{"compound": "Ag2Ga8Al", "space_group": "#12", "method": "r²SCAN", "unscreened Drude plasma energy [eV]": 5.41, "minimum principal-axis bare plasma energy ħω_p,min [eV]": 4.73, "lowest plasmon frequency [eV]": 13.30, "localised surface plasmon Q factor (−ε1/ε2) for 633 nm light": 0.50, "solar absorptance at zero transmittance [%]": 26, "luminous transmittance of a 10 nm thick film [%]": 11}
{"compound": "Zr3Ni2RhAl3", "space_group": "#189", "method": "r²SCAN", "unscreened Drude plasma energy [eV]": 3.35, "minimum principal-axis bare plasma energy ħω_p,min [eV]": 2.14, "lowest plasmon frequency [eV]": 16.44, "solar absorptance at zero transmittance [%]": 44, "luminous transmittance of a 10 nm thick film [%]": 17, "spectral width of the indefinite-permittivity range [eV]": 0.00}
{"compound": "Pd5P2", "space_group": "#15", "method": "r²SCAN", "unscreened Drude plasma energy [eV]": 2.78, "minimum principal-axis bare plasma energy ħω_p,min [eV]": 2.50, "lowest plasmon frequency [eV]": 18.53, "localised surface plasmon Q factor (−ε1/ε2) for 633 nm light": 0.16, "solar absorptance at zero transmittance [%]": 44, "luminous transmittance of a 10 nm thick film [%]": 31}
{"compound": "Pt2ZrGe", "space_group": "Cmcm", "method": "r²SCAN", "unscreened Drude plasma energy [eV]": 3.90, "minimum principal-axis bare plasma energy ħω_p,min [eV]": 2.66, "lowest plasmon frequency [eV]": 16.29, "solar absorptance at zero transmittance [%]": 48, "luminous transmittance of a 10 nm thick film [%]": 18, "spectral width of the indefinite-permittivity range [eV]": 0.00}
{"compound": "YPdIn4", "space_group": "Cmcm", "method": "r²SCAN", "unscreened Drude plasma energy [eV]": 4.13, "minimum principal-axis bare plasma energy ħω_p,min [eV]": 3.17, "lowest plasmon frequency [eV]": 11.94, "localised surface plasmon Q factor (−ε1/ε2) for 633 nm light": 0.24, "solar absorptance at zero transmittance [%]": 34, "luminous transmittance of a 10 nm thick film [%]": 16}
{"compound": "Cr2P", "space_group": "#189", "method": "r²SCAN", "unscreened Drude plasma energy [eV]": 2.99, "minimum principal-axis bare plasma energy ħω_p,min [eV]": 1.71, "lowest plasmon frequency [eV]": 20.92, "solar absorptance at zero transmittance [%]": 50, "luminous transmittance of a 10 nm thick film [%]": 25, "spectral width of the indefinite-permittivity range [eV]": 0.14}
{"compound": "Ag4Zn3", "space_group": "P6/mmm", "method": "r²SCAN", "unscreened Drude plasma energy [eV]": 7.82, "minimum principal-axis bare plasma energy ħω_p,min [eV]": 7.42, "lowest plasmon frequency [eV]": 7.35, "localised surface plasmon Q factor (−ε1/ε2) for 633 nm light": 0.68, "solar absorptance at zero transmittance [%]": 23, "luminous transmittance of a 10 nm thick film [%]": 23}
{"compound": "BaCa6Mg6", "space_group": "#71", "method": "r²SCAN", "unscreened Drude plasma energy [eV]": 3.48, "minimum principal-axis bare plasma energy ħω_p,min [eV]": 3.21, "lowest plasmon frequency [eV]": 9.16, "localised surface plasmon Q factor (−ε1/ε2) for 633 nm light": 1.9, "solar absorptance at zero transmittance [%]": 23, "luminous transmittance of a 10 nm thick film [%]": 55}
{"compound": "Ba2Zn6GaAl", "space_group": "#12", "method": "r²SCAN", "unscreened Drude plasma energy [eV]": 3.65, "minimum principal-axis bare plasma energy ħω_p,min [eV]": 2.49, "lowest plasmon frequency [eV]": 10.53, "localised surface plasmon Q factor (−ε1/ε2) for 633 nm light": 0.21, "solar absorptance at zero transmittance [%]": 36, "luminous transmittance of a 10 nm thick film [%]": 22}
{"compound": "Sc3Ir2CuAl3", "space_group": "#189", "method": "r²SCAN", "unscreened Drude plasma energy [eV]": 4.59, "minimum principal-axis bare plasma energy ħω_p,min [eV]": 3.23, "lowest plasmon frequency [eV]": 15.50, "localised surface plasmon Q factor (−ε1/ε2) for 633 nm light": 0.22, "solar absorptance at zero transmittance [%]": 37, "luminous transmittance of a 10 nm thick film [%]": 23}
{"compound": "Ba3Ag9Au2", "space_group": "#71", "method": "r²SCAN", "unscreened Drude plasma energy [eV]": 3.99, "minimum principal-axis bare plasma energy ħω_p,min [eV]": 3.62, "lowest plasmon frequency [eV]": 7.23, "localised surface plasmon Q factor (−ε1/ε2) for 633 nm light": 0.61, "solar absorptance at zero transmittance [%]": 37, "luminous transmittance of a 10 nm thick film [%]": 36}
{"compound": "Sc3RhPd2", "space_group": "#123", "method": "r²SCAN", "unscreened Drude plasma energy [eV]": 5.86, "minimum principal-axis bare plasma energy ħω_p,min [eV]": 5.59, "lowest plasmon frequency [eV]": 11.03, "localised surface plasmon Q factor (−ε1/ε2) for 633 nm light": 0.52, "solar absorptance at zero transmittance [%]": 39, "luminous transmittance of a 10 nm thick film [%]": 50}